Cs2SrZn2Se3S in Cm; PBEsol+D3(BJ) (remark: doubtful: it includes the strain energy of another functional's geometry); ΔHf: -1.2 eV atom⁻¹
tin tantalum niobium oxide (Sn2TaNbO7) in Cm, uniaxially strained by +3% along [001], zero transverse strain; revTPSS; calculated minimum vertical band gap: 1.960 eV
α-As2Te3 in C2/m, -3% uniaxial strain along [001]; SCAN+rVV10; strain-induced change in total energy: 3.184 meV atom⁻¹; uniaxial stress (+ tensile, − compressive): -1.159 GPa
ordered Si0.25Ge0.75TeI in P1; r²SCAN+D3(BJ); average distance d_avg from Ge to the 4 nearest atoms: 2.542 angstrom
ordered WSe1.25S0.25Te0.5 in P1; LDA (remark: doubtful: it includes the strain energy of another functional's geometry); ΔHf: -0.4 eV atom⁻¹
CuAu2AsSe4 in I-42m; MACE-MPA-0 (machine-learned potential); incompressibility: 51 GPa
AsSbOS2 in P4/nmm; HSE06+D3(BJ) (remark: without LO-TO splitting); top zone-centre optical mode: 524 1/cm
Y4N3 in Pm-3m; LAK; electronic DOS in a window of about ±0.2 eV centered on the Fermi energy: 0.399 states/eV per atom
niobium nickel germanide (NbNi6Ge) in P-6m2; SevenNet-l3i5 (machine-learned potential); V/N: 12 Å3/atom
radium palladium fluoride (RaPdF6) in R-3m; GGA-PBEsol; ΔHf: -2.4 eV atom⁻¹
cesium telluride (CsTe) in Pbam; GLLB-SC; calculated band gap: 2.2 eV
NaAlP2Se4S2 in P1; r²SCAN+D3(BJ); calculated band gap: 2.5 eV